| Formula | Space group | Method | Electronic DOS in a window of about ±0.2 eV centered on the Fermi energy [states/eV per atom] | Spin polarization near E_F [%] | Maximum spin magnetic moment on a single atom [μB] |
|---|---|---|---|---|---|
| Fe2Sn | P63/mmc | AM05 | 1.017 | -56.28 | 2.485 |